{"compound": "Mg14MnCrO16", "space_group": "Pmmm", "method": "r²SCAN+U", "Cr quadrupolar coupling constant CQ (absolute value) [MHz]": 27.5, "highest Cr NQR frequency [MHz]": 15.5}
{"compound": "Y2Rh2Ir3B4", "space_group": "Fmmm, No. 69", "method": "r2SCAN", "B quadrupolar coupling constant CQ (absolute value) [MHz]": 0.733, "highest B NQR frequency [MHz]": 0.417}
{"compound": "Y6MnGa2", "space_group": "P-62m, No. 189", "method": "r2SCAN", "Ga quadrupolar coupling constant CQ (absolute value) [MHz]": 41.3, "highest Ga NQR frequency [MHz]": 20.6}
{"compound": "CrMnP", "space_group": "P-62m, No. 189", "method": "r2SCAN", "Mn quadrupolar coupling constant CQ (absolute value) [MHz]": 32.0, "highest Mn NQR frequency [MHz]": 9.59}
{"compound": "La2Pd4CuSb3", "space_group": "P-4m2", "method": "r2SCAN", "Cu quadrupolar coupling constant CQ (absolute value) [MHz]": 17.7, "highest Cu NQR frequency [MHz]": 8.86}
{"compound": "Y4CuIn", "space_group": "P21/m, No. 11", "method": "r2SCAN", "In quadrupolar coupling constant CQ (absolute value) [MHz]": 100, "highest In NQR frequency [MHz]": 16.3}
{"compound": "CrPd4", "space_group": "I4/m, No. 87", "method": "r2SCAN", "Pd quadrupolar coupling constant CQ (absolute value) [MHz]": 44.4, "highest Pd NQR frequency [MHz]": 12.1}
{"compound": "C10H10Cl4OTi2", "space_group": "P21/c, No. 14", "method": "r²SCAN+rVV10", "O quadrupolar coupling constant CQ (absolute value) [MHz]": 2.11, "highest O NQR frequency [MHz]": 0.606}
{"compound": "VCoAl", "space_group": "Cmcm", "method": "r2SCAN", "Co quadrupolar coupling constant CQ (absolute value) [MHz]": 34.7, "highest Co NQR frequency [MHz]": 7.37, "EFG Vzz (Al) [×10²¹ V/m²]": 0.65, "asymmetry parameter η of the Al EFG tensor": 0.31, "Al quadrupolar coupling constant CQ (absolute value) [MHz]": 2.30, "highest Al NQR frequency [MHz]": 0.679}
{"compound": "Sc4CoRu2In", "space_group": "R-3m, No. 166", "method": "r2SCAN", "Ru quadrupolar coupling constant CQ (absolute value) [MHz]": 10.6, "highest Ru NQR frequency [MHz]": 3.02, "EFG Vzz (In) [×10²¹ V/m²]": -1.26, "asymmetry parameter η of the In EFG tensor": 0.34, "In quadrupolar coupling constant CQ (absolute value) [MHz]": 23.6, "highest In NQR frequency [MHz]": 3.89}
{"compound": "CaMg14ZnO16", "space_group": "P4/mmm", "method": "r2SCAN", "Zn quadrupolar coupling constant CQ (absolute value) [MHz]": 2.35, "highest Zn NQR frequency [MHz]": 0.705}
{"compound": "KCoF4", "space_group": "Cmcm, No. 63", "method": "r²SCAN+U", "Co quadrupolar coupling constant CQ (absolute value) [MHz]": 151, "highest Co NQR frequency [MHz]": 32.5}
{"compound": "HfNbMoZn", "space_group": "P4mm, No. 99", "method": "r2SCAN", "Nb quadrupolar coupling constant CQ (absolute value) [MHz]": 30.6, "highest Nb NQR frequency [MHz]": 5.10, "EFG Vzz (Mo) [×10²¹ V/m²]": 4.81, "asymmetry parameter η of the Mo EFG tensor": 0.00, "Mo quadrupolar coupling constant CQ (absolute value) [MHz]": 2.56, "highest Mo NQR frequency [MHz]": 0.768}
{"compound": "Ba2NiTe2F2", "space_group": "P-4m2, No. 115", "method": "r2SCAN", "Ni quadrupolar coupling constant CQ (absolute value) [MHz]": 17.4, "highest Ni NQR frequency [MHz]": 8.70, "EFG Vzz (Te) [×10²¹ V/m²]": -18.2, "asymmetry parameter η of the Te EFG tensor": 0.74}
{"compound": "BaLaBi2Se6", "space_group": "P21/c, No. 14", "method": "r²SCAN+rVV10", "La quadrupolar coupling constant CQ (absolute value) [MHz]": 21.9, "highest La NQR frequency [MHz]": 4.23}
{"compound": "BaEuI4", "space_group": "C2/c, No. 15", "method": "r²SCAN+rVV10", "Eu quadrupolar coupling constant CQ (absolute value) [MHz]": 104, "highest Eu NQR frequency [MHz]": 30.6}